Simulation summary

With optB88-vdW, we obtain for monoclinic RhTeCl (#12) (remark: doubtful) an electron effective mass of 0.45 m_e.

Calculations on TlNbOBr4 (C2) with r²SCAN yield an electron effective mass of 0.95 m_e.

Calculations on SrMgBiI (R-3m) with HLE17 yield an electron effective mass of 0.21 m_e.

Calculations on RaCd2As2 (P-3m1) with r²SCAN yield an electron effective mass of 0.05 m_e.

With r²SCAN+D3(BJ), we obtain for a sheet of WMo2S6 (Cm) (1 layer) an electron effective mass of 0.39 m_e.

Calculations on tetragonal V₄KCs₃N₈ (#115) with OFR2 yield an electron effective mass of 0.23 m_e.

With r²SCAN+D3(BJ)-ATM, we obtain for a 2D form of monoclinic CdPSe₂S (#12) (1L) an electron effective mass of 0.23 m_e.

Calculations on orthorhombic AgLi₂KI₄ (#39) with PBEsol yield an electron effective mass of 0.35 m_e.

Calculations on tetragonal CuNaC₂ (#123) with HISS yield an electron effective mass of 0.39 m_e.

With EV93, we obtain for monoclinic Pb₂Cd₂RbCs₃ (#6) an electron effective mass of 0.34 m_e.

Calculations on rhombohedral Sr₂TeBr₂ (#166) with r²SCAN+D3(BJ) yield an electron effective mass of 0.60 m_e.

With HSE06, we obtain for rhombohedral VAg₃S₃Se (#160) (remark: doubtful) an electron effective mass of 4.90 m_e.

Calculations on monoclinic Al₆SbPAs₄ (#8) with r²SCAN (remark: doubtful) yield an electron effective mass of 0.32 m_e.

With GLLB-SC, we obtain for triclinic Mg₅SrSeS₅ (#1) (remark: doubtful) an electron effective mass of 0.50 m_e.

Calculations on RbKCl2F12 (R-3) with mBEEF (remark: doubtful) yield an electron effective mass of 3.74 m_e.

Calculations on monoclinic Al₂In₂Te₅S (#8) with r²SCAN+D3(BJ)-ATM yield an electron effective mass of 0.56 m_e.

Calculations on Ba3CaAu2O4Cl2 (Pm) with r²SCAN yield an electron effective mass of 0.69 m_e.

With r²SCAN+rVV10, we obtain for Hf2TiS5Se (Cm) (remark: doubtful) an electron effective mass of 0.68 m_e.

With rVV10, we obtain for a 2D form of orthorhombic NdBr₃ (#63) (number of layers: 2) (remark: doubtful) an electron effective mass of 3.10 m_e.

Calculations on tetragonal NbNaK₂O₄ (#82) with HSE12s yield an electron effective mass of 0.63 m_e.

Calculations on a 2D form of monoclinic Sb₆SeTe₈ (#12) (1L) with rev-vdW-DF2 yield an electron effective mass of 0.10 m_e.

Calculations on monoclinic TlLiCl₄ (#12) with optB86b-vdW yield an electron effective mass of 0.54 m_e.

With TASK, we obtain for a sheet of SnZrO3 (R-3) (1 layer) (remark: doubtful) an electron effective mass of 1.67 m_e.

Calculations on monoclinic Bi₄Ca₄O₈ICl₃ (#8) with r²SCAN yield an electron effective mass of 0.75 m_e.